Simulation summary

When the Ga$_\text{Al}$-Si$_\text{Al}$ complex in sapphire (aluminum(III) oxide) (charge +1, C1 symmetry, atom: the defect's Si, with 6 O as neighbours) is calculated with r2SCAN meta-GGA, the on-site IFC along the stiffest principal axis (rest of the lattice fixed) is 29.6 eV/Å², the self-force constant along the middle principal axis with the rest of the lattice frozen is 28.4 eV/Å² and the minimum principal value of the onsite force-constant tensor Φ$_{ii}$ (all other atoms clamped) is 26.2 eV/Å².

When the Ge$_\text{Zr}$-O$_\text{i}$ complex in baddeleyite (zirconium(IV) oxide) (charge +2, at a 3-fold site of O, C1 symmetry, atom: the defect's O with the longer distance to its nearest O, with 1 O and 3 Zr as neighbours) is calculated with r2SCAN meta-GGA, the on-site IFC along the stiffest principal axis (rest of the lattice fixed) is 22.9 eV/Å², the self-force constant along the middle principal axis with the rest of the lattice frozen is 12.6 eV/Å² and the minimum principal value of the onsite force-constant tensor Φ$_{ii}$ (all other atoms clamped) is 5.07 eV/Å².

We ran r2SCAN meta-GGA on the F$_\text{i}$-F$_\text{i}$ complex in gallium mononitride (GaN) (charge -1, Cs symmetry, atom: the defect's F with the longer distance to its nearest Ga, with 3 Ga and 1 N as neighbours) and found that its on-site IFC along the stiffest principal axis (rest of the lattice fixed) is 16.3 eV/Å², its self-force constant along the middle principal axis with the rest of the lattice frozen is 9.21 eV/Å² and its minimum principal value of the onsite force-constant tensor Φ$_{ii}$ (all other atoms clamped) is 6.41 eV/Å².

We ran r2SCAN meta-GGA on the Si$_\text{Ga}$-O$_\text{i}$ complex in β-gallium sesquioxide (charge +1, at a 4-fold site of Ga and a 3-fold site of O, Cs symmetry, atom: the defect's Si, with 4 O as neighbours) and found that its on-site IFC along the stiffest principal axis (rest of the lattice fixed) is 48.3 eV/Å², its self-force constant along the middle principal axis with the rest of the lattice frozen is 47.2 eV/Å² and its minimum principal value of the onsite force-constant tensor Φ$_{ii}$ (all other atoms clamped) is 37.2 eV/Å².